First-principles data

- Ti4AlC3 (titanium aluminum carbide) in P63/mmc: PBEsol E_form -0.85 eV atom⁻¹
- Hf3VMn8 in P3m1: r2SCAN E_form -0.14 eV atom⁻¹
- CdInBr3 (cadmium indium bromide) in Pnma: r2SCAN+rVV10 E_form -0.93 eV atom⁻¹
- Mg8Hg3GeS12 in P1: r2SCANh E_form -1.15 eV atom⁻¹
- Zr4AlN2 (zirconium aluminum nitride) in Cmcm: r2SCAN E_form -1.29 eV atom⁻¹
- GeTe2 in P-3m1: vdW-DF3-opt2 E_form 0.01 eV atom⁻¹
- intermetallic Ti3NiZn2 in P4mm: r2SCAN+rVV10 E_form -0.27 eV atom⁻¹
- intermetallic CuAgZn2 in P4/mmm: r2SCAN E_form -0.07 eV atom⁻¹
- CsAuGeSe3 in C2/m: HSEsol E_form -0.65 eV atom⁻¹
- Rb16Hg7MnF32 (rubidium mercury manganese fluoride) in P4/mmm: r2SCAN0 E_form -2.50 eV atom⁻¹
- Pb2TeCl2 in Pnma: r2SCAN+rVV10 E_form -0.98 eV atom⁻¹
- PbCu8Si3S12 in P1: B3LYP E_form -0.51 eV atom⁻¹
- Al2WO6 (aluminum tungsten oxide) in P-31m: r2SCAN+U E_form -2.84 eV atom⁻¹
- V in Im-3m, no spin: r2SCAN E_form 0.00 eV atom⁻¹
- K2NaInAs2 in Ibam: HSEsol E_form -0.58 eV atom⁻¹
- BaAs2P in C2: r2SCAN+rVV10 E_form -0.78 eV atom⁻¹
- Sr11Lu24HgO48 (strontium lutetium mercury oxide) in Imm2: r2SCAN E_form -3.53 eV atom⁻¹
- intermetallic YCu4In in F-43m: r2SCAN E_form -0.30 eV atom⁻¹
- VNi5Pt6 in Cmmm: r2SCAN E_form -0.26 eV atom⁻¹
- intermetallic LiMgIn in P63/mmc: r2SCAN E_form -0.25 eV atom⁻¹
- intermetallic ScHf15Ti16Al16 in P-3m1: r2SCAN E_form -0.34 eV atom⁻¹
- PdCd8Zn7Sn16Sb32 in P-4: r2SCAN+rVV10 E_form -0.06 eV atom⁻¹
- LaBi3Te6 (lanthanum bismuth telluride) in P21/m: r2SCAN+rVV10 E_form -0.65 eV atom⁻¹
- Zn2Co3O8 (zinc cobalt oxide) in P63mc: r2SCAN E_form -1.29 eV atom⁻¹